Calculated properties

Within DD-PBE0 on HSE06 geometries, the complex formed by a substitutional Ta impurity at the Hf site and a substitutional Al impurity at the Hf site (Ta_Hf–Al_Hf) in monoclinic hafnium(IV) oxide (charge +1, spin 1/2, about C1 symmetry, nucleus: Al with 6 O at 1.84 to 2.10 Å, part of the defect, 2.08 Å from the atom with the most spin) (remark: a lower, rearranged state exists) is found to have a N↑ − N↓ in the atom's Voronoi cell of -0.008 electrons.
An O atom (bonded to 2 In, 1 Ga and 1 Zn; 3.68 Å from the defect) at an O vacancy with one H 4.1 Å away (charge -1; as H on metal; the missing O was bonded to 3 In and 1 Ga; the metals nearest to the vacant site are In at 1.6 Å, In at 1.7 Å, In at 2.5 Å, In at 3.3 Å and In at 3.4 Å) in amorphous indium gallium zinc oxide with an atomic ratio of In:Ga:Zn = 4:1:1 was studied in LAK on r²SCAN geometries (remark: such values missed their lab check; a learned potential made the glass; it may ionize in a larger cell; metals trap two of the electrons, and in HSE06 such forms are almost never as stable as charge +1), where its nuclear quadrupole coupling constant C_Q of ¹⁷O equals 4.29 MHz.
thermal ALD of MoSi2 on Si-terminated hexagonal MoSi2(10-11) from MoOCl4, then Si2H6 (doses: 10 Pa for 2 s then 100 Pa for 10 s, with 5 s purges) was studied in a mean-field microkinetic model on RPBE//rev-vdW-DF2 (worse than guessing on published processes) (remark: this model missed its lab check; some by-products' volatility is assumed; saturation is unsure, as dense layers rebuild the surface; etching; that may be false, as this functional puts deposition too far uphill; the amount may depend on the film's assumed reach), where its net Mo atom uptake per ALD cycle at 300 °C equals -5.0 atoms/nm², its net Si atom uptake per ALD cycle at 300 °C equals -10 atoms/nm², its net Mo atom uptake per ALD cycle at 400 °C equals -5.0 atoms/nm² and its net Si atom uptake per ALD cycle at 400 °C equals -10 atoms/nm².
Within r²SCAN on HSE06 geometries, the complex formed by a substitutional La impurity at the Zr site and a substitutional F impurity at the O site (La_Zr–F_O) in hafnium zirconate (HfZrO4) (space group Pc) (polar orthorhombic phase, Hf and Zr in alternate (001) planes, charge -1, spin 1/2, on the O site with 1 Hf and 2 Zr at a mean 2.11 Å, about C1 symmetry, nucleus: Hf with 7 O at 2.04 to 2.25 Å, 3.48 Å from the atom with the most spin) (remark: hardly checked against measurements for such a metal; this charge is never the stable one; the isotropic part lacks core polarization) is found to have a ¹⁷⁷Hf isotropic hyperfine parameter a_iso of 9.07 MHz and an axial part (A∥ − A_iso)/2 of the ¹⁷⁷Hf hyperfine tensor of -0.36 MHz.
Zn-substituted SiGe (F-43m, 3.12% Zn occupancy on the Si site, 7.3×10²⁰ cm⁻³) (non-SOC calculation, ordered alloy host at its undoped r2SCAN lattice constants, periodic neutral impurity array) was studied in TASK on r²SCAN geometries (remark: not checked against measurements), where its L-valley offset from the conduction band edge in the undoped material equals 0.541 eV and its change with doping in the height of the L valley above the conduction band edge equals 0.012 eV.
Within HISS, a threefold-coordinated Si atom bonded to two O and one Si near the interface of SiO2 on Si0.75Ge0.25(110) strained to the in-plane lattice constant of Si (1.4 Å into the amorphous SiO2 from interface 1, total charge 0, reaction: Si• + H2S → Si-SH + H) (remark: one path at one site in one model; the bonds that change differ from those named; the released atom ends up bonded, not free; an end point may not be fully relaxed; the path dips below its start; not checked against measurements) is found to have a reaction energy of -1.37 eV.
the gas-phase abstraction SiCl(CH3)3 + SiCl3 → Si(CH3)3 + SiCl4 was studied in ωB97X-D3(BJ), where its ΔS‡(298 K, 1 bar) relative to separated reactants on the doublet surface equals -166.1 J/(mol K) and its zero-point energy correction to the activation enthalpy from separated reactants (doublet pathway) equals 2.8 kJ/mol.
Within r²SCAN+rVV10, the etch step SOCl2(g) → Cl (on 1 Zn) + SOCl (on 1 S) (SOCl2 breaking its S-Cl bond) on clean zincblende ZnS(110) (1.22 nm^2 surface supercell) is found to have a ΔZPE of adsorption before reaction of 0.02 eV and a ΔZPE of reaction (separated reactants → product) of 0.01 eV.
Within r²SCAN, an O atom (bonded to 2 Ga and 1 Zn at 1.82 to 2.06 Å) in amorphous oxide of Ga and Zn in the atomic ratio 5:1 (defect-free quenched configuration #7) (remark: such values missed their lab check; a learned potential made the glass) is found to have a nuclear quadrupole coupling constant C_Q of ¹⁷O of 4.49 MHz and an EFG tensor asymmetry of 0.70.
Within rev-vdW-DF2, a 4-atom In cluster on bare Si(100), with buckled dimers (p(2×2)) (unreacted with the surface) (remark: the same calculation in r2SCAN+rVV10 missed its lab check; the flat form isn't level) is found to have an E(heaped or upright) − E(flat-lying) of 1.52 eV.
Within r²SCAN, an O atom (bonded to 2 Ga and 1 Zn; to 2 In and 1 Ga without the defect; 1.74 Å from the defect) at an O vacancy holding one H (charge +1; as H on metal; the missing O was bonded to 2 Ga and 1 Zn; nearest metals Ga at 1.7 Å, Ga at 1.7 Å, Zn at 2.6 Å, Ga at 3.5 Å and Zn at 3.5 Å) in amorphous indium gallium zinc oxide with an atomic ratio of In:Ga:Zn = 2:3:1 (remark: such values missed their lab check; a learned potential made the glass; includes a lasting rearrangement of the glass) is found to have a nuclear quadrupole coupling constant C_Q of ¹⁷O of 4.69 MHz and an EFG tensor asymmetry of 0.52.
Within r²SCAN+rVV10, the band of the Si-H stretch of SiH bonded to four Mo (one mode per cell) at the reacting site before the step SiH2* → SiH* + H* (earlier: SiH4 dissociates at its bond to H, then the fragment gives H to the face) on bare Mo(110) (1.1 nm² cell) is found to have an average length of the bonds undergoing the stretching vibration of 1.487 angstrom and a Cartesian IFC between the bonded atoms in the bond direction of 16.6 eV/Å².